{"compound": "tetragonal SrTi₂Nb₂O₆", "space_group": "No. 123", "method": "r²SCAN+U", "shear modulus [GPa]": 103, "Young's modulus [GPa]": 263}